Calculated properties

Pb2ZrTiO6 (PZT 50/50) (P4/mmm)
functional: hybrid DFT (HSE06)
calculated band gap: 3.32 eV

BiSbSTe2, 2D sheet
functional: HSE06@PBE
calculated band gap: 1.25 eV